First-principles data

With DFT-PBEsol, we obtain for a Pb substitutional on Mg (Pb_{Mg}) in Al2 Mg3 Pt3 [P6_3/mcm] (site fraction 1/12) an energy of substitution of 0.89 eV.
Calculations on a Tl substitutional on Al (Tl_{Al}) in Al1 Ge1 Ni4 [Pmc2_1] (site fraction 1/4) with DFT-PBEsol yield an energy of substitution of 2.72 eV.